First-principles data

We ran r²SCAN on Zr3Ta/a-SiO2 (remark: a learned potential made the glass; the effective work function missed its lab check) and found that its unrelaxed work of separation is 2.461 J/m².